formula, symmetry, system, functional, remark, formation energy per atom [eV per atom], measured
GeGa2Te4, "R-3m, rhombohedral", -, LDA, -, -0.1, -
Zr4AlPb, P-6m2, -, PBEsol, -, -0.3, -
Sc4InN5, "C2/m, monoclinic", -, PBE, doubtful: it includes the strain energy of another functional's geometry, -1.4, -
Li2TaOsO6, R3, -, PBE, -, -2.0, -
Fe4C, "Pm-3m, cubic", spins ferromagnetic, rSCAN, doubtful: it includes the strain energy of another functional's geometry, 0.3, -
PdNiGe, P4/nmm, -, TPSS, doubtful: it includes the strain energy of another functional's geometry, -0.5, -
MgScTe2I, "P2/m, monoclinic", -, PET-OMAD-S (machine-learned potential), -, -0.9, -
Ru8GeSi7, "Cm, monoclinic", -, LDA, doubtful: it includes the strain energy of another functional's geometry, -0.5, -
ZnSnCu2O4, "I4mm, tetragonal", -, r²SCAN, doubtful: it includes the strain energy of another functional's geometry, -0.9, -
W2MoSi6, "C222, orthorhombic", -, r²SCAN, -, -0.3, -
MgZn2O3, "Cmc21, orthorhombic", -, r2SCAN+rVV10, doubtful: it includes the strain energy of another functional's geometry, -2.1, -
NbSe2F, "Amm2, orthorhombic", -, SevenNet-0 (machine-learned potential), -, -1.2, -
YAlO3, "R-3c, rhombohedral", -, RPBE, doubtful: it includes the strain energy of another functional's geometry, -3.1, "YAlO3 (perovskite, Pnma): formation enthalpy -1813.4 kJ/mol (298 K)"
wurtzite BeS, P63mc, -, LDA, doubtful: it includes the strain energy of another functional's geometry, -1.2, BeS (F-43m): formation enthalpy -238 kJ/mol (298 K)
GeSc2Te4, "R-3m, rhombohedral", -, rev-vdW-DF2, -, -0.3, -
LaInO3, P3m1, -, rSCAN, -, -2.7, -